Compound  Space group  System  Method  Remark  ω_max(Γ) [1/cm]
KRbS₅  Cm, no. 8  -  r²SCAN  without LO-TO splitting  496
TaAlO₄  C2/m, no. 12  -  GGA-PBEsol  without LO-TO splitting  938
NiCuBa₂O₄  C2/m, no. 12  (001)-plane biaxial strain: -1%  GGA-PBEsol  without LO-TO splitting  569
CaMn2Bi2  P21/m  -  GGA-PBEsol  not the ground state; without LO-TO splitting  219
YZrCu2In2  P-6m2  -  GGA-PBEsol  without LO-TO splitting  206
AlBAs₂  P4̄m2, no. 115  (001)-plane biaxial strain: -0.5%  GGA-PBEsol  without LO-TO splitting  608
WC-type MoN  P-6m2  -  HSE  without LO-TO splitting  523
GaAlTe₃  Cc, no. 9  (100)-plane biaxial strain: -2%  PET-OMat-S (machine-learned potential)  without LO-TO splitting  329